C54 RuAl2, +0.5% biaxial strain parallel to (100)
functional: r²SCAN
strain energy E_s: 0.876 meV atom⁻¹
half-trace of the in-plane stress tensor (compression negative): 2.023 GPa

rhombohedral SbGaN2 (space group R3m)
functional: LDA
calculated band gap: 0.00 eV

V3Re (space group P4/mmm)
functional: RPA@r2SCAN
heat of formation: -0.24 eV atom⁻¹

KAgMgS2 (space group P2/c)
functional: DD-RSH-CAM
calculated E_g^dir: 4.168 eV

Pb2CdSnS4 (space group R3m)
functional: optB88-vdW
orientationally averaged effective hole mass (harmonic average): 0.304 mₑ

Pd7Li (space group Fm-3m)
functional: r²SCAN
calculated density: 10.70 g/cm3
average nearest-neighbor distance ⟨d_NN⟩: 2.743 angstrom
a-axis length: 7.758 angstrom
average distance from the Li site to its 12 nearest neighbors: 2.743 angstrom

MgHgS2 (space group R-3m)
functional: r²SCAN
cell volume per atom: 24.1 Å³/atom

orthorhombic NaMg2InSe2S2 (space group Fmm2)
functional: vdW-DF3-opt2
θ_D from the mean sound velocity: 219.4 K

Nb2CSi (space group Pmm2)
functional: HSE06
remark: without LO-TO splitting
highest phonon wavenumber at q = 0 (without LO–TO splitting): 620 cm-1

ScMnRh2 (space group P4/mmm)
functional: revTPSS
net magnetization: 1.09 μB/atom

trigonal GeSc4STe6 (space group P-3m1)
functional: rVV10
lowest zone-centre optic mode frequency (negative when imaginary): 17.73 cm-1

monoclinic Ba2Sn3O8 (space group C2/m), +0.75% biaxial strain parallel to (001)
functional: HSE06
a-axis length: 12.70 angstrom
b-axis lattice constant: 6.531 angstrom
lattice parameter c: 5.437 angstrom
calculated density: 5.967 g/cm3
average nearest-neighbor distance ⟨d_NN⟩: 2.136 angstrom
minimum first-shell distance around Sn: 2.042 angstrom

rhombohedral ordered Mg0.5Hg0.5S0.75Se0.25 (space group R3m), at the lattice parameters of Mg2Cd2S3Se
functional: SOGGA
calculated band gap: 0.25 eV

monoclinic Fe5Si (space group C2/m)
functional: r²SCAN
N(E) within ~0.4 eV of E_F: 0.591 states/eV per atom
spin polarisation in the vicinity of the Fermi level: -37.74 %
largest local spin magnetic moment μ_spin: 2.729 μ_B

rhombohedral MgAl2B2O7 (space group R32)
functional: PET-MAD-S 1.6 (machine-learned potential)
remark: without LO-TO splitting
highest phonon wavenumber at q = 0 (without LO–TO splitting): 1269 cm-1

CsBeP (space group P-6m2)
functional: MS2
calculated E_g^dir: 1.739 eV

cubic PtSb2 (space group Fm-3m)
functional: WC
remark: doubtful
⟨v_F⟩: 6.687 10⁵ m/s

monoclinic InMoO4F (space group C2/m), +3% [001] uniaxial strain
functional: r²SCAN
a-axis length: 9.082 angstrom
b-axis lattice constant: 7.107 angstrom
calculated density: 4.035 g/cm3
average nearest-neighbor distance ⟨d_NN⟩: 1.860 angstrom
minimum first-shell distance around F: 2.107 angstrom
longest F–neighbour distance in the first coordination sphere: 2.117 angstrom

In4GaPAs4 (space group Imm2), -1.6% uniaxial strain along [010]
functional: BEEF-vdW
strain energy E_s: 1.690 meV atom⁻¹
uniaxial stress (tension positive): -1.189 GPa

monoclinic KH2I (space group P21/m)
functional: rVV10
remark: doubtful
orientationally averaged effective hole mass (harmonic average): 1.308 mₑ

Pb2Cd3S3Te2 (space group R3m)
functional: r²SCAN
remark: without LO-TO splitting
highest phonon wavenumber at q = 0 (without LO–TO splitting): 258 cm-1

Cd8S2Te3Se3 (space group P1)
functional: SevenNet-l3i5 (machine-learned potential)
cell volume per atom: 31.2 Å³/atom

La3Al2 (space group Immm)
functional: r²SCAN
N(E) within ~0.2 eV of E_F: 0.692 states/eV per atom
directionally averaged bare plasma frequency: 2.905 eV
direction-averaged ρλ: 24.57 10⁻¹⁶ Ω m²

cubic V3Ga (space group Pm-3n), at the lattice parameters of Nb3Ga
functional: HSE06
N(E) within ~0.2 eV of E_F: 0.289 states/eV per atom
spin polarisation in the vicinity of the Fermi level: -24.32 %
largest local spin magnetic moment μ_spin: 1.263 μ_B